Simulation summary

CoSi₂ (#225), randomly distributed C interstitials, 2.9 per 100 lattice sites, begun near sites of Co, with those atoms pushed between the sites instead, atoms at rest, averaged over directions; PBEsol + Kubo-Greenwood (remark: not checked against measurements); residual resistivity 90.2 μΩ cm; residual resistivity per defect concentration 31 μΩ cm per % of sites
ordered Hf₀.₅Zr₀.₅O₂ (#7), hafnium-site silicon adjacent to the oxygen vacancy, O position, neighbour shell 2 Hf + 1 Zr averaging 2.11 Å, spin moment 0 μB at q = +2, 1 μB at q = +1; HISS + one-dimensional multiphonon theory with HSE06 coupling (remark: one charge is never the lowest (negative U); from an extrapolated curve; near or past the s-wave limit, so it only shows fast capture; such values missed their lab check badly, and real capture can be far faster); direct multiphonon capture cross-section at 300 K (electron capture at charge +2) 2.8e-13 cm²
a shorted capacitor of tetragonal (P4mm) BaTiO3 (001) on SrO-ended SrRuO3(001) and under TiN(001), 17 cation planes thick, ending in TiO2, cubic perovskite SrRuO3 and rock-salt TiN strained to fit the film, abrupt single-domain model, polarized away from the top interface, at the interface that the polarization points toward; r2SCAN+rVV10 (remark: not checked against measurements; the top electrode is strained by up to 6.1%); areal density of contacts from the film's Ti to the electrode's O 6.4 per nm²; shortest length of contacts from the film's Ti to the electrode's O 1.81 Å; mean length of contacts from the film's Ti to the electrode's O 1.81 Å; areal density of contacts from the film's O to the electrode's Sr 25.4 per nm²; shortest length of contacts from the film's O to the electrode's Sr 2.84 Å; mean length of contacts from the film's O to the electrode's Sr 2.84 Å
Si, gold substitutional adjacent to a gallium substitutional, charge -1, spin 1/2, about Cs symmetry, nucleus: Si with 4 Si at 2.35 to 2.37 Å, 2.36 Å from the atom with the most spin, mean of 2 alike; HSE06 (remark: the isotropic part lacks core polarization); isotropic ²⁹Si hyperfine coupling a -17.3 MHz; axial ²⁹Si hyperfine coupling b (A∥ = a + 2b) -3.84 MHz